{"formula": "HgIn4As4Se", "sg": "R3m, no. 160", "case": "(11-20) surface plane, 6.5 Å film", "xc": "AM05", "theoretical band gap [eV]": 0.7}
{"formula": "Cd3HgS2Se2", "sg": "R3m, no. 160", "xc": "r2SCAN meta-GGA", "lattice constant a [Å]": 4.256, "lattice constant c [Å]": 41.67}
{"formula": "Mn2Pd6Ag", "sg": "C2/m, no. 12", "xc": "HSE03", "remark": "not the ground state", "density of states within about 0.2 eV of the Fermi level [states/eV per atom]": 0.316, "spin polarisation near the Fermi level [%]": -25.43, "largest spin moment on one atom [μB]": 4.500}
{"formula": "CoPt4Cu7", "sg": "P2/m, no. 10", "xc": "HSE06 hybrid DFT", "theoretical band gap [eV]": 0.0}
{"formula": "AuSnBi2", "sg": "P4/nmm", "case": "Sb substituting for Bi (5-fold site), 1 in 16", "xc": "DFT (PBEsol)", "density of states within about 0.4 eV of the Fermi level [states/eV per atom]": 0.544}
{"formula": "ilmenite-type MgGeO3", "sg": "R-3", "case": "W substituting for Ge, 1 in 8", "xc": "vdW-DF-cx", "net spin moment of the cell [μB]": 2, "largest spin moment on one atom [μB]": 1.365}
{"formula": "Cs2KCdF6", "sg": "C2/m, no. 12", "case": "neutral potassium-on-cesium antisite defect (K(Cs)), 30-atom cell, from the pure elements", "xc": "PET-OMAD-S (machine-learned potential)", "formation energy [eV]": 0.2}
{"formula": "Ga2SbS4", "sg": "I4/m, no. 87", "xc": "r2SCAN meta-GGA", "remark": "doubtful: the average over energy may be far from the value at the Fermi level itself, and can even change the other way", "density of states within about 0.4 eV of the Fermi level [states/eV per atom]": 0.376}
{"formula": "strontium pyroantimonate weberite", "case": "neutral oxygen vacancy (V(O)) (site 1 of 3), 44-atom cell, from the pure elements", "xc": "HSE06 hybrid DFT", "formation energy [eV]": 4.2}
{"formula": "thulium", "case": "(001)-oriented film, about 8 Å thick, with Zr for the outermost Tm", "xc": "PBEsol+U", "remark": "doubtful", "magnetic moment [μB per atom]": 0.8}
{"formula": "SrCuMnSe3", "sg": "P21/m", "case": "(010) surface, 5.9 Å film", "xc": "PBEsol+DMFT", "theoretical band gap [eV]": 0.0}
{"formula": "MgScPtCu", "sg": "F-43m, no. 216", "case": "neutral platinum-on-magnesium antisite defect (Pt(Mg)), 32-atom cell", "xc": "r2SCAN meta-GGA", "mean outward shift of the defect site's first shell of neighbours [Å]": 0.038, "largest shift of a host atom [Å]": 0.097}